Computed values

[LDA] rutile cell of 8 TiO2 formula units with substitution of 1 Bi for Ti and 1 F for O, energetically most favorable arrangement found, stress-free monoclinic cell (Cm), referred to ideal rutile axes with a ≤ b (remark: the same calculation in r2SCAN+rVV10 missed its lab check; undoped rutile TiO2 comes out much too soft): frequency of the soft mode polarized along a = 213 cm^-1, frequency of the soft mode polarized along b = 213 cm^-1, soft-mode frequency (E ∥ c) = 188 cm^-1, a-axis soft-mode contribution normalized to the a-axis ionic dielectric constant = 0.43, Δε_soft/ε_ion along b = 0.43, soft-mode fraction of the ionic dielectric tensor component ε_ion,cc = 0.21
[LDA] Ruddlesden-Popper Sr4Ti3O10, (001) film at +3% biaxial strain, space group Aea2, the ideal Ruddlesden-Popper cell's axes a ≤ b (remark: the same calculation in r2SCAN+rVV10 missed its lab check; the Ruddlesden-Popper cell can't hold tilts that may lower it; the cell is polar, so this may be a frozen ferroelectric's response; r2SCAN+rVV10 missed a lab check of how strain shifts anatase's soft mode): frequency of the soft mode polarized along a = 136 cm^-1, frequency of the soft mode polarized along b = 136 cm^-1, soft-mode frequency (E ∥ c) = 180 cm^-1, a-axis soft-mode contribution normalized to the a-axis ionic dielectric constant = 0.15, Δε_soft/ε_ion along b = 0.15, soft-mode fraction of the ionic dielectric tensor component ε_ion,cc = 0.21
[r2SCAN+rVV10] rutile TiO2, (100) film strained 50% of the way to the lattice of IrO2, space group Pnn2, the ideal rutile cell's axes (remark: this method missed its lab check; functionals give different space groups; the cell is polar, so this may be a frozen ferroelectric's response; r2SCAN+rVV10 missed a lab check of how strain shifts anatase's soft mode; undoped rutile TiO2 comes out much too soft): frequency of the soft mode polarized along a = 135 cm^-1, frequency of the soft mode polarized along b = 137 cm^-1, soft-mode frequency (E ∥ c) = 160 cm^-1, a-axis soft-mode contribution normalized to the a-axis ionic dielectric constant = 0.97, Δε_soft/ε_ion along b = 0.97, soft-mode fraction of the ionic dielectric tensor component ε_ion,cc = 0.99
[PBEsol] Ruddlesden-Popper-type Ca2HfO4, (001) epilayer with 0% biaxial strain, Pbca structure, axes follow the ideal RP unit cell, labeled so that a ≤ b (remark: the same calculation in r2SCAN+rVV10 missed its lab check; r2SCAN+rVV10 missed a lab check of how strain shifts anatase's soft mode): frequency of the soft mode polarized along a = 89 cm^-1, frequency of the soft mode polarized along b = 89 cm^-1, soft-mode frequency (E ∥ c) = 186 cm^-1, a-axis soft-mode contribution normalized to the a-axis ionic dielectric constant = 0.12, Δε_soft/ε_ion along b = 0.12, soft-mode fraction of the ionic dielectric tensor component ε_ion,cc = 0.29
[PBEsol] perovskite-phase BaZrO3, coherently strained (111) film, biaxial ε∥ = +2%, R-3c symmetry, referred to pseudocubic axes with c ≥ b ≥ a (remark: the same calculation in r2SCAN+rVV10 missed its lab check; r2SCAN+rVV10 missed a lab check of how strain shifts anatase's soft mode): frequency of the soft mode polarized along a = 89 cm^-1, frequency of the soft mode polarized along b = 89 cm^-1, soft-mode frequency (E ∥ c) = 89 cm^-1, a-axis soft-mode contribution normalized to the a-axis ionic dielectric constant = 0.33, Δε_soft/ε_ion along b = 0.33, soft-mode fraction of the ionic dielectric tensor component ε_ion,cc = 0.43
[LDA] perovskite-phase CaZrO3, (110) film, biaxial ε∥ = -2%, SG Pnma, pc axes a ≤ b (remark: the same calculation in r2SCAN+rVV10 missed its lab check; r2SCAN+rVV10 missed a lab check of how strain shifts anatase's soft mode): frequency of the soft mode polarized along a = 195 cm^-1, frequency of the soft mode polarized along b = 195 cm^-1, soft-mode frequency (E ∥ c) = 104 cm^-1, a-axis soft-mode contribution normalized to the a-axis ionic dielectric constant = 0.17, Δε_soft/ε_ion along b = 0.17, soft-mode fraction of the ionic dielectric tensor component ε_ion,cc = 0.44
[PBEsol] perovskite-phase SrTiO3, (110)-oriented film under -0.5% biaxial strain, space group P1, pseudocubic setting with a ≤ b (remark: the same calculation in r2SCAN+rVV10 missed its lab check; functionals disagree on whether it's polar; the cell is polar, so this may be a frozen ferroelectric's response; its symmetry isn't settled; r2SCAN+rVV10 missed a lab check of how strain shifts anatase's soft mode; omits the quantum motion that keeps real SrTiO3 non-polar): frequency of the soft mode polarized along a = 23 cm^-1, frequency of the soft mode polarized along b = 23 cm^-1, soft-mode frequency (E ∥ c) = 36 cm^-1, a-axis soft-mode contribution normalized to the a-axis ionic dielectric constant = 0.58, Δε_soft/ε_ion along b = 0.58, soft-mode fraction of the ionic dielectric tensor component ε_ion,cc = 0.36
[PBEsol] rutile TiO2 with 2 Zn for Ti and 2 O vacancies in 8 formula units, lowest arrangement found, stress-free, space group P1, the ideal rutile cell's axes a ≤ b (remark: the same calculation in r2SCAN+rVV10 missed its lab check; the rutile cell is probably only metastable; the cell is polar, so this may be a frozen ferroelectric's response; undoped rutile TiO2 comes out much too soft): frequency of the soft mode polarized along a = 190 cm^-1, frequency of the soft mode polarized along b = 146 cm^-1, soft-mode frequency (E ∥ c) = 377 cm^-1, a-axis soft-mode contribution normalized to the a-axis ionic dielectric constant = 0.11, Δε_soft/ε_ion along b = 0.14, soft-mode fraction of the ionic dielectric tensor component ε_ion,cc = 0.12
[r2SCAN+rVV10] rutile TiO2 with 1 Mg for Ti and 1 O vacancy in 8 formula units, lowest arrangement found, (001) film at +2% biaxial strain, space group Cm, the ideal rutile cell's axes a ≤ b (remark: this method missed its lab check; functionals disagree on whether it's polar; the cell is polar, so this may be a frozen ferroelectric's response; r2SCAN+rVV10 missed a lab check of how strain shifts anatase's soft mode; undoped rutile TiO2 comes out much too soft): frequency of the soft mode polarized along a = 27 cm^-1, frequency of the soft mode polarized along b = 27 cm^-1, soft-mode frequency (E ∥ c) = 100 cm^-1, a-axis soft-mode contribution normalized to the a-axis ionic dielectric constant = 0.17, Δε_soft/ε_ion along b = 0.17, soft-mode fraction of the ionic dielectric tensor component ε_ion,cc = 0.39
[LDA] rutile TiO2 with 5 Zr for Ti in 8 formula units, one quasi-random cell, stress-free, space group Imm2, the ideal rutile cell's axes a ≤ b (remark: the same calculation in r2SCAN+rVV10 missed its lab check; the cell is polar, so this may be a frozen ferroelectric's response; undoped rutile TiO2 comes out much too soft): frequency of the soft mode polarized along a = 175 cm^-1, frequency of the soft mode polarized along b = 175 cm^-1, soft-mode frequency (E ∥ c) = 183 cm^-1, a-axis soft-mode contribution normalized to the a-axis ionic dielectric constant = 0.41, Δε_soft/ε_ion along b = 0.41, soft-mode fraction of the ionic dielectric tensor component ε_ion,cc = 0.18
[r2SCAN+rVV10] rutile TiO2, (001) film strained 25% of the way to the lattice of RuO2, space group P42/mnm, the ideal rutile cell's axes a ≤ b (remark: this method missed its lab check; r2SCAN+rVV10 missed a lab check of how strain shifts anatase's soft mode; undoped rutile TiO2 comes out much too soft): frequency of the soft mode polarized along a = 125 cm^-1, frequency of the soft mode polarized along b = 125 cm^-1, soft-mode frequency (E ∥ c) = 119 cm^-1, a-axis soft-mode contribution normalized to the a-axis ionic dielectric constant = 0.98, Δε_soft/ε_ion along b = 0.98, soft-mode fraction of the ionic dielectric tensor component ε_ion,cc = 1
[PBEsol] Ba-alloyed SrTiO3 perovskite with 4 Ba on the Sr sublattice per 8 formula units, one quasi-random cell, (001) film at -2% biaxial strain, space group P42mc, pseudocubic axes a ≤ b (remark: the same calculation in r2SCAN+rVV10 missed its lab check; for one orientation of the dopants; the cell is polar, so this may be a frozen ferroelectric's response; r2SCAN+rVV10 missed a lab check of how strain shifts anatase's soft mode; omits the quantum motion that keeps real SrTiO3 non-polar): frequency of the soft mode polarized along a = 145 cm^-1, frequency of the soft mode polarized along b = 145 cm^-1, soft-mode frequency (E ∥ c) = 153 cm^-1, a-axis soft-mode contribution normalized to the a-axis ionic dielectric constant = 0.17, Δε_soft/ε_ion along b = 0.17, soft-mode fraction of the ionic dielectric tensor component ε_ion,cc = 0.12